BeTiO3 (space group R-3c) was studied in r2SCAN+rVV10, where its heat of formation equals -3.10 eV atom⁻¹.

Within r2SCAN, Li2SiS3 (space group Cmc2_1) is found to have a heat of formation of -1.21 eV atom⁻¹.

SrNi7Al6O18 (space group P-1) was studied in r2SCAN+U, where its heat of formation equals -2.30 eV atom⁻¹.

Al2CN (space group P-4m2) was studied in r2SCAN, where its heat of formation equals -0.53 eV atom⁻¹.

L10 MgIn was studied in r2SCAN, where its heat of formation equals -0.14 eV atom⁻¹.

Within r2SCAN, LuSc6Se8 (space group Fm-3m) is found to have a heat of formation of -1.91 eV atom⁻¹.

Within r2SCAN, TaO2Br (space group Cmcm) is found to have a heat of formation of -2.48 eV atom⁻¹.

CsRbHf6O13 (space group Cm) was studied in r2SCAN, where its heat of formation equals -3.48 eV atom⁻¹.

Within r2SCAN, RuAsTe (space group P21/c) is found to have a heat of formation of -0.47 eV atom⁻¹.

Within r2SCAN+rVV10, ordered Rb0.5Li0.5NbSe2 (space group P-3m1) is found to have a heat of formation of -1.20 eV atom⁻¹.

Within vdW-DF3-opt2, Ta2S (space group P4/nmm) is found to have a heat of formation of -0.64 eV atom⁻¹.

rhombohedral LaAlO3 (space group R-3c) was studied in HSE06, where its heat of formation equals -3.44 eV atom⁻¹. Experimentally, it has a formation enthalpy of -3588 kJ/mol for La2Al2O6 (298 K).

Within r2SCAN, Pb4Sn2Sb2O13 (space group C222_1) is found to have a heat of formation of -1.61 eV atom⁻¹.

Within r2SCAN, LiNbN2 (space group Pnma) is found to have a heat of formation of -1.14 eV atom⁻¹.

Within r2SCAN, Sc5MgOs4 (space group P4/m) is found to have a heat of formation of -0.36 eV atom⁻¹.

Li2Ba3Zr(PO4)4 (space group P3) was studied in r2SCAN, where its heat of formation equals -2.98 eV atom⁻¹.